[GAM] Hf3ZrP3O in No. 74: density of states within about 0.4 eV of the Fermi level = 0.521 states/eV per atom
[optPBE-vdW] ordered Hf2Ge0.5Si0.5 in No. 124: density of states within about 0.4 eV of the Fermi level = 0.462 states/eV per atom
[r2SCAN+SOC] In4N2PSb in Amm2, Ru substituting for Sb, 1 in 4: density of states within about 0.4 eV of the Fermi level = 0.183 states/eV per atom
[r2SCAN] FeAgCuO4 in Imma, neutral Cu vacancy, 28-atom cell: density of states within about 0.4 eV of the Fermi level = 0.313 states/eV per atom, spin polarisation near the Fermi level = -41.51 %, net spin moment of the cell = 11 μB, largest spin moment on one atom = 2.303 μB
[PBEsol] D022 TaPd3 in No. 139, Sn_Pd defect (site 2 of 2), 1 of 27 replaced: density of states within about 0.4 eV of the Fermi level = 0.469 states/eV per atom
[HSE06] Y4PdS2 in Cmcm, neutral Pd vacancy, 28-atom cell: density of states within about 0.4 eV of the Fermi level = 0.559 states/eV per atom
[PBEsol] strontium calcium zinc nitride (SrCa2ZnN) in No. 123, neutral N_i defect, calculated in a cell of 30 atoms: density of states within about 0.4 eV of the Fermi level = 0.628 states/eV per atom
[MS-B86bl] intermetallic Ca2Pt4AgGa3 in No. 115, neutral Vac_Ga defect (8-fold site), calculated in a cell of 30 atoms: density of states within about 0.4 eV of the Fermi level = 0.327 states/eV per atom
[PBEsol] PtCoO2 in R-3m, In substituting for Co, 1 in 7: density of states within about 0.4 eV of the Fermi level = 0.260 states/eV per atom
[LAK] tin hafnium molybdenum sulfide (SnHf2MoS8) in No. 12, neutral Vac_S defect (next to 2 Hf and 1 Mo), calculated in a cell of 24 atoms: density of states within about 0.4 eV of the Fermi level = 0.325 states/eV per atom
[r2SCAN] intermetallic MgAu3Cu in No. 15: density of states within about 0.4 eV of the Fermi level = 0.282 states/eV per atom
[vdW-DF3-opt2] palladium nickel germanide (Pd2Ni12Ge7) in No. 174, neutral Vac_Ge defect (site 1 of 3), calculated in a cell of 42 atoms: density of states within about 0.4 eV of the Fermi level = 0.589 states/eV per atom
[r2SCAN] scandium iron germanide (ScFeGe) in No. 129, Co_Fe defect, 1 of 8 replaced: density of states within about 0.4 eV of the Fermi level = 0.576 states/eV per atom, spin polarisation near the Fermi level = -43.64 %, net spin moment of the cell = 20.95 μB, largest spin moment on one atom = 2.944 μB
[LDA] intermetallic Pd2AgZn in No. 225, neutral Ag_Pd defect, calculated in a cell of 32 atoms: density of states within about 0.4 eV of the Fermi level = 0.262 states/eV per atom
[r2SCAN] Sc5Pd4Ge6 in C2/m, neutral Ne interstitial, 30-atom cell: density of states within about 0.4 eV of the Fermi level = 0.298 states/eV per atom
[r2SCAN+rVV10] calcium zinc oxide (Ca3ZnO) in No. 166, Al_Zn defect, 1 of 7 replaced: density of states within about 0.4 eV of the Fermi level = 0.535 states/eV per atom
[PBEsol+SOC] intermetallic MnCrIr6 in No. 187: density of states within about 0.4 eV of the Fermi level = 0.915 states/eV per atom, largest spin moment on one atom = 2.341 μB, largest orbital moment on one atom, in size = 0.155 μB
[r2SCAN] barium chromium nickel arsenide (BaCrNiAs2) in No. 119, neutral Cr_As defect, calculated in a cell of 25 atoms (remark: doubtful): density of states within about 0.4 eV of the Fermi level = 0.442 states/eV per atom, spin polarisation near the Fermi level = 62.96 %, net spin moment of the cell = 16.99 μB, largest spin moment on one atom = 4.213 μB
[r2SCAN] A15 Nb3Si in Pm-3n, In substituting for Si, 1 in 16: density of states within about 0.4 eV of the Fermi level = 1.003 states/eV per atom
[PBEsol] Nb4Co6SiGe in No. 187: density of states within about 0.4 eV of the Fermi level = 1.137 states/eV per atom
[BEEF-vdW] tungsten boride (W3B) in No. 63, neutral H_i defect, calculated in a cell of 24 atoms: density of states within about 0.4 eV of the Fermi level = 0.497 states/eV per atom
[r2SCAN] TiRhPdCu in Pmmm: density of states within about 0.4 eV of the Fermi level = 0.376 states/eV per atom
[r2SCAN+rVV10] intermetallic Pd6CuGa in No. 123, neutral C_i defect, calculated in a cell of 32 atoms: density of states within about 0.4 eV of the Fermi level = 0.762 states/eV per atom
[SOGGA] Zr7C2N5 in P-1, S substituting for N (site 1 of 3), 1 in 10: density of states within about 0.4 eV of the Fermi level = 0.306 states/eV per atom
[PBEsol] intermetallic CoNi2Zn in No. 139: density of states within about 0.4 eV of the Fermi level = 1.112 states/eV per atom, spin polarisation near the Fermi level = -57.42 %, largest spin moment on one atom = 1.526 μB
[r2SCAN] intermetallic FePd6In in No. 123, Ru_Fe defect, 1 of 4 replaced: density of states within about 0.4 eV of the Fermi level = 0.646 states/eV per atom, spin polarisation near the Fermi level = -19.21 %, net spin moment of the cell = 17.11 μB, largest spin moment on one atom = 3.616 μB
[PBEsol+SOC] intermetallic UOs2 in No. 194, La_U defect, 25% La substitution: density of states within about 0.4 eV of the Fermi level = 1.574 states/eV per atom, net spin moment of the cell = 0.433 μB, largest spin moment on one atom = 0.328 μB, largest orbital moment on one atom, in size = 0.298 μB
[PBEsol] hafnium aluminum arsenide (Hf6AlAs2) in No. 189: density of states within about 0.4 eV of the Fermi level = 0.380 states/eV per atom, shear modulus (Hill average) = 73.52 GPa, Young's modulus (Hill average) = 187.2 GPa, elastic constant C11 = 241.1 GPa, elastic constant C12 = 96.76 GPa, elastic constant C13 = 94.52 GPa
[PBEsol] scandium rhodium zinc boride (Sc2Rh5ZnB2) in No. 127, Se_B defect, 1 of 8 replaced: density of states within about 0.4 eV of the Fermi level = 0.351 states/eV per atom
[vdW-DF-cx] intermetallic MoMnFeAl in No. 99, Ti_Mn defect, 1 of 8 replaced: density of states within about 0.4 eV of the Fermi level = 0.750 states/eV per atom
[HISS] intermetallic ZrIrSn in No. 190, Ga_Sn defect, 1 of 12 replaced: density of states within about 0.4 eV of the Fermi level = 0.229 states/eV per atom
[BEEF-vdW] Zr3Pd4Sb4 in P1, neutral Zr interstitial, 33-atom cell: density of states within about 0.4 eV of the Fermi level = 0.453 states/eV per atom